With r2SCAN+rVV10, we obtain for a single Hf adatom at a triangular-microfacet step edge (B step) on the (0001) face of Zn (remark: this method missed its lab check on metal adatoms; probably depends on the cell's size; one such structure, met by chance) an adsorption energy vs. the gas-phase atom in the incorporated or restructured geometry of -5.782 eV.

Calculations on an isolated Al adatom on the bare InAs(110) surface with r2SCAN+rVV10 (remark: this method missed its lab check on metal adatoms; a lower site may have been missed; one such structure, met by chance) yield an adsorption energy vs. the gas-phase atom in the incorporated or restructured geometry of -3.224 eV.

With r2SCAN+rVV10, we obtain for isolated Co_ad on Cu(110) (biaxial tension, ε = 3%) (remark: this method missed its lab check on metal adatoms; one such structure, met by chance) an adsorption energy vs. the gas-phase atom in the incorporated or restructured geometry of -3.886 eV.

With PBEsol, we obtain for a single Co adatom on Ta(110) with Ni in a quarter of its top layer (remark: the same calculation in r2SCAN+rVV10 missed its lab check on metal adatoms; functionals disagree on its spin; the added element's arrangement is assumed; one such structure, met by chance) an adsorption energy vs. the gas-phase atom in the incorporated or restructured geometry of -5.676 eV.

Calculations on a single Al adatom at an Ag-substituted B-type step of Al(111), with every second edge atom replaced by Ag with r2SCAN+rVV10 (remark: this method missed its lab check on metal adatoms; the added element's arrangement is assumed; one such structure, met by chance) yield an adsorption energy vs. the gas-phase atom in the incorporated or restructured geometry of -3.524 eV.

With r2SCAN+rVV10, we obtain for a single Fe adatom on bare InP(110) (remark: this method missed its lab check on metal adatoms; functionals disagree on its spin; one such structure, met by chance) an adsorption energy vs. the gas-phase atom in the incorporated or restructured geometry of -3.669 eV.

Calculations on isolated Ta_ad on Au(111) (biaxial tension, ε = 3%) with r2SCAN+rVV10 (remark: this method missed its lab check on metal adatoms; a lower site may have been missed; probably depends on the cell's size; one such structure, met by chance) yield an adsorption energy vs. the gas-phase atom in the incorporated or restructured geometry of -6.859 eV.